Calculated properties

1. CaH2PbO2Br2 (Cm): r²SCAN+rVV10 effective mass of electrons 0.56 m0
2. TiSnPtS6 (Cm), free-standing 2D crystal, 1 layer thick: r²SCAN+rVV10 effective mass of electrons 0.62 m0
3. Cs4TlCl5 (I4): r²SCAN+SOC (remark: doubtful) effective mass of electrons 1.51 m0
4. BaTa2O6 (C2/m): SG4 effective mass of electrons 1.07 m0
5. InAlSe2 (Pmn21): AM05 effective mass of electrons 0.26 m0
6. Ga2Se5 (C2/m): rVV10 effective mass of electrons 0.17 m0
7. Sr5Ta2Sb2O15 (P3m1): DFT (r2SCAN) effective mass of electrons 0.99 m0
8. ScSeCl (Pmmn), sheet, 2 layers: DFT (LDA) (remark: doubtful) effective mass of electrons 1.75 m0
9. CdSbP (C2): r²SCAN+SOC effective mass of electrons 0.23 m0
10. CdZn4S5 (Imm2): HISS effective mass of electrons 0.21 m0
11. Ca2Hg2Zn3S7 (Cm): DFT-PBEsol effective mass of electrons 0.20 m0
12. ScSbS3 (P21/m), free-standing 2D crystal, N = 2 layers: rev-vdW-DF2 effective mass of electrons 0.63 m0
13. Be6NiO8 (Fm-3m): SCAN effective mass of electrons 0.87 m0
14. chalcopyrite CdSiSb2: hybrid DFT (HSE06) effective mass of electrons 0.06 m0
15. Ti2PdS6 (P-1): MS-B86bl effective mass of electrons 0.32 m0
16. Hg2Mg5CdTe8 (Pm): hybrid DFT (HSE06) effective mass of electrons 0.12 m0
17. Ca4AlGa3As4O4 (Cm): r²SCAN+D3(BJ) effective mass of electrons 0.31 m0
18. Al4Ga3B3P8As2 (Cm): DFT-PBEsol (remark: doubtful: it relaxed to a cell whose proportions differ from the given one's by over 8%) effective mass of electrons 0.36 m0
19. Hf3Zr2S2Se8 (Cm), free-standing 2D crystal, N = 2 layers: rVV10 (remark: doubtful) effective mass of electrons 0.38 m0
20. wolframite-type MgMoO4 (P2/c): hybrid DFT (HSE06) effective mass of electrons 1.70 m0
21. CaZrAsPO8 (Cm): DFT (LDA) effective mass of electrons 1.12 m0
22. Cs2KRbTe2Se4 (Cm): SCAN effective mass of electrons 0.53 m0
23. Ag2TlAsS4 (I222): HISS effective mass of electrons 0.96 m0
24. Cs2CdGeTe4 (I-42m): hybrid DFT (HSE06) effective mass of electrons 0.44 m0
25. In2HfO5 (Cmcm): MVS effective mass of electrons 0.36 m0
26. Li3Ta2NbCo3Al3 (Imm2): WC (remark: doubtful) effective mass of electrons 0.34 m0
27. SrMgZnSb2O8 (P3): hybrid DFT (HSE06) effective mass of electrons 0.44 m0
28. ZrSOI2 (P-1): r²SCAN+D3(BJ) (remark: doubtful) effective mass of electrons 2.30 m0
29. Cs2RbTcO4 (I-42m): SG4 effective mass of electrons 1.42 m0
30. Ba2Hf3O8 (C2/m): DFT (r2SCAN) effective mass of electrons 0.72 m0
31. BaTa2Se2S4 (Cm): DFT (r2SCAN) effective mass of electrons 1.07 m0
32. Pb3S2Br2 (C2/m): DFT-PBEsol effective mass of electrons 0.30 m0